ordered Sn0.125Ge0.25Si0.625 in No. 25, -3.6% biaxial strain parallel to (100), zero out-of-plane strain by DFT (LDA) => energy relative to the unstrained cell 37.03 meV/atom, mean in-plane stress, positive in tension -7.945 GPa
lanthanum titanium oxide (La4Ti3O12) in No. 148, under biaxial strain of +2.25% in the (0001) plane by DFT-PBEsol => energy relative to the unstrained cell 12.64 meV/atom, mean in-plane stress, positive in tension 7.310 GPa
ordered CoPSe0.25S0.75 in No. 146, under biaxial strain of +1.2% in the (10-10) plane by DFT-PBEsol => energy relative to the unstrained cell 4.252 meV/atom, mean in-plane stress, positive in tension 4.254 GPa
wurtsalt ZnZrN2 in P3m1, +1.5% biaxial strain in the (0001) plane by DFT (r2SCAN) => energy relative to the unstrained cell 7.432 meV/atom, mean in-plane stress, positive in tension 6.454 GPa
GaAl3P3Sb in Cm, -1% uniaxial strain along [010] by DFT-PBEsol => energy relative to the unstrained cell 0.785 meV/atom, uniaxial stress, positive in tension -1.132 GPa
stannite Cu2CdSnSe4 in I-42m, +3% uniaxial strain along [001] by DFT-PBEsol => energy relative to the unstrained cell 2.513 meV/atom, uniaxial stress, positive in tension 1.165 GPa
wurtzite-derived Mg2N3Sb, -1.6% [001] uniaxial strain by PET-OMat-S (machine-learned potential) => energy relative to the unstrained cell 1.603 meV/atom, uniaxial stress, positive in tension -2.261 GPa
ordered Al0.5In0.5N in No. 115, +3% [100] uniaxial strain by optB88-vdW => energy relative to the unstrained cell 7.568 meV/atom, uniaxial stress, positive in tension 6.050 GPa
chalcopyrite P2SiZn, -2% [110] uniaxial strain by DFT-PBEsol => energy relative to the unstrained cell 3.424 meV/atom, uniaxial stress, positive in tension -2.957 GPa
lonsdaleite Si, +2% biaxial strain parallel to (11-20), zero out-of-plane strain by SCAN => energy relative to the unstrained cell 12.17 meV/atom, mean in-plane stress, positive in tension 4.689 GPa
ordered Cd0.25Zn0.75S0.75Te0.25 in No. 8, +1.5% [100] uniaxial strain by Stillinger-Weber (force field) => energy relative to the unstrained cell 1.554 meV/atom, uniaxial stress, positive in tension 1.429 GPa
Al5N2P2Sb in No. 160, +2.25% [11-20] uniaxial strain by hybrid DFT (HSE06) (remark: doubtful) => energy relative to the unstrained cell 1.472 meV/atom
AsGa3InN3 in No. 8, under biaxial strain of +2% in the (010) plane by GFN1-xTB (tight binding) => energy relative to the unstrained cell 6.046 meV/atom, mean in-plane stress, positive in tension 2.925 GPa
S2Sb2Se in No. 166, -2.25% biaxial strain parallel to (0001), zero out-of-plane strain by rVV10 (remark: doubtful) => energy relative to the unstrained cell 10.27 meV/atom
sodium silver chloride (Na2AgCl3) in No. 71, under biaxial strain of +1% in the (001) plane by PBEsol+D3(BJ) => energy relative to the unstrained cell 0.595 meV/atom, mean in-plane stress, positive in tension 0.566 GPa
Sn3TeSe5 in R3, +0.75% biaxial strain in the (0001) plane by rVV10 => energy relative to the unstrained cell 0.530 meV/atom, mean in-plane stress, positive in tension 0.427 GPa
KB3S5 in P1, +2.4% uniaxial strain along [010], other dimensions held by DFT-PBEsol => energy relative to the unstrained cell 4.758 meV/atom, uniaxial stress, positive in tension 3.043 GPa
Pb5S2SnTe4 in No. 6, under biaxial strain of -1.2% in the (100) plane by DFT (r2SCAN) => energy relative to the unstrained cell 1.999 meV/atom, mean in-plane stress, positive in tension -0.378 GPa
CdAlAsSe in R3m, -1% biaxial strain in the (0001) plane by DFT (r2SCAN) => energy relative to the unstrained cell 2.106 meV/atom, mean in-plane stress, positive in tension -1.240 GPa
InGaSSe in R3m, -3% biaxial strain in the (0001) plane by rev-vdW-DF2 => energy relative to the unstrained cell 15.06 meV/atom, mean in-plane stress, positive in tension -3.178 GPa
B3 BeS, under biaxial strain of -1% in the (110) plane by mBEEF => energy relative to the unstrained cell 2.247 meV/atom, mean in-plane stress, positive in tension -2.382 GPa
barium scandium oxide (Ba3Sc4O9) in No. 148, under biaxial strain of +1.5% in the (11-20) plane by rigid-ion Morse (force field) => energy relative to the unstrained cell 5.178 meV/atom, mean in-plane stress, positive in tension 3.710 GPa
Mg2O4Si in No. 36, +2.4% biaxial strain parallel to (001), zero out-of-plane strain by DFT-PBEsol => energy relative to the unstrained cell 12.04 meV/atom, mean in-plane stress, positive in tension 8.411 GPa
zinc blende TeZn, +2.4% [001] uniaxial strain by DFT (r2SCAN) => energy relative to the unstrained cell 2.286 meV/atom, uniaxial stress, positive in tension 1.129 GPa